DFT (r2SCAN) run on InLuFr2I6 (space group Fm-3m) finished: ε∞ (isotropic average) = 3.914, long-wavelength refractive index n∞ averaged over polarisation directions = 1.978, signed birefringence (nε − nω) = 0.000
DFT (r2SCAN) run on MoZrHfN2 (space group R3m) finished: mean density of states in a window of roughly ±0.2 eV centred on EF = 0.431 states/eV per atom, direction-averaged ωp = 4.521 eV, intraband plasma frequency ωp (E ∥ ab) = 4.300 eV, Drude plasma energy ħω_p along the c axis = 4.932 eV, product of resistivity and electron mean free path, averaged over directions = 12.73 10⁻¹⁶ Ω m², in-plane ρλ product = 13.58 10⁻¹⁶ Ω m²
r2SCAN+SOC run on ZnLiFrTeSe (space group C2221) finished: reciprocal of the direction-averaged inverse hole effective mass = 0.474 m_0
HSE06+D3(BJ) run on Hg3CdO4 (space group Pm), -2% biaxial strain in the (010) plane finished: lowest optical phonon frequency at Γ (imaginary shown as negative) = -87.11 cm^-1
hybrid DFT (HSE06) run on FeV2NbTi2 (space group C2/m), -4.5% biaxial strain in the (100) plane, other dimensions held (remark: doubtful: the average over energy may be far from the value at the Fermi level itself, and can even change the other way) finished: mean density of states in a window of roughly ±0.2 eV centred on EF = 0.463 states/eV per atom
AM05 run on BaNbNiAs2 (space group I-4m2) finished: formation energy per atom = -0.71 eV per atom
r2SCAN+SOC run on Sn2Cd3SeTe4 (space group I4mm) finished: mean density of states in a window of roughly ±0.2 eV centred on EF = 0.157 states/eV per atom
HSE12s run on TaOs2In (space group Fm-3m) finished: lowest optical phonon frequency at Γ (imaginary shown as negative) = 144.3 cm^-1
hybrid DFT (HSE06) run on InAu5 (space group P-6m2) finished: formation energy per atom = 0.01 eV per atom
DFT (r2SCAN) run on Sn4InCo (space group P4/mmm), on the lattice of CoAuSn4 finished: mean nearest-neighbour distance = 2.707 Å, ⟨d⟩ from the In site to its 8 NNs = 2.915 Å
evGW@r2SCAN run on Bi2SO6 (space group Ccce) finished: theoretical energy band gap = 4.03 eV
DFT-PBEsol run on CdGeBi2 (space group I-42d), on the lattice of CdPbBi2 finished: lowest optical phonon frequency at Γ (imaginary shown as negative) = 27.18 cm^-1
DFT (LDA) run on AlIn2ScN4 (space group Pmm2) finished: formation energy per atom = -0.85 eV per atom
r2SCAN+D4 run on Zn6S5Te (space group Cm), +2% uniaxial strain along [010] finished: energy difference ΔE with respect to the unstrained lattice = 2.307 meV/atom, uniaxial normal stress (compression negative) = 1.770 GPa
r2SCAN+D3(BJ) run on Zr4P2Se3S (space group Pm) (remark: without LO-TO splitting) finished: highest phonon wavenumber at q = 0 (without LO–TO splitting) = 382 cm^-1
DFT-PBEsol run on CoW (space group Pmma), -0.75% biaxial strain in the (001) plane finished: mean density of states in a window of roughly ±0.2 eV centred on EF = 0.859 states/eV per atom, average electron speed at the Fermi level = 3.809 10⁵ m/s, energy difference ΔE with respect to the unstrained lattice = 2.584 meV/atom, mean in-plane stress σ∥ (positive = tensile) = -4.451 GPa
SCAN run on RuMgAs (space group P-62m) (remark: doubtful: it includes the strain energy of another functional's geometry) finished: formation energy per atom = -0.44 eV per atom
DFT-PBEsol run on WGeSi (space group Fdd2) finished: V/N = 14.1 Å³/atom
DFT-PBEsol run on In2Zn3Te2 (space group R-3m) finished: formation energy per atom = 0.04 eV per atom
HSE06+D3 run on BiSeBr (bismuth selenobromide) (space group P63mc), +1.5% biaxial strain in the (0001) plane finished: cell parameter a = 4.196 Å, c = 12.94 Å, crystal density = 6.194 g cm⁻³, mean nearest-neighbour distance = 2.916 Å, minimum first-shell distance around Bi = 2.843 Å, longest Bi–X distance (X = first-shell neighbor) = 3.063 Å; vs measured: unstrained BiSeBr (Pnma): density 6.94 g/cm³ (298 K, X-ray)
OFR2 run on LiScO2 (space group R-3m) finished: theoretical smallest valence-to-conduction band gap at the same k-point = 3.839 eV
SG4 run on BTe (space group P-3m1) finished: theoretical energy band gap = 1.50 eV
DFT-PBEsol run on Zn2BeMgSe4 (space group P3m1) (remark: without LO-TO splitting) finished: highest phonon wavenumber at q = 0 (without LO–TO splitting) = 512 cm^-1
DFT (r2SCAN) run on Zn2Cd3Se2Te3 (space group R3m) finished: theoretical energy band gap = 0.81 eV
PET-MAD-S 1.6 (machine-learned potential) run on SnGe3C2 (space group P3m1), at 2.5 GPa (remark: without LO-TO splitting) finished: highest phonon wavenumber at q = 0 (without LO–TO splitting) = 691 cm^-1
PET-MAD-S 1.6 (machine-learned potential) run on Ga2SrSiN4 (space group I-42m) finished: isotropic shear modulus μ (Hill approximation) = 77.57 GPa, aggregate Young's modulus Y (VRH) = 198.7 GPa, c11 = 304.2 GPa, c12 = 107.8 GPa, c13 = 130.6 GPa, c33 = 137.8 GPa
SG4 run on In2La4Ca2SO (space group I4/mmm) finished: V/N = 27.5 Å³/atom
DFT-PBEsol run on CsAuHgTe2 (space group Cmme) (remark: without LO-TO splitting) finished: highest phonon wavenumber at q = 0 (without LO–TO splitting) = 197 cm^-1
DFT-PBEsol run on Cd2HgMg2S5 (space group I-4m2), at 1.5 GPa (remark: without LO-TO splitting) finished: highest phonon wavenumber at q = 0 (without LO–TO splitting) = 368 cm^-1
DFT (r2SCAN) run on In6Sb2SeS3 (space group Amm2) finished: formation energy per atom = -0.43 eV per atom
PET-OMat-S (machine-learned potential) run on Al5As2Bi3 (space group R3m), on the lattice of Al5As2Sb3 finished: lowest optical phonon frequency at Γ (imaginary shown as negative) = 26.74 cm^-1
HSE06+D3(BJ) run on VReS3Te (space group P3m1) finished: c44 = 35.37 GPa, ν_VRH = 0.206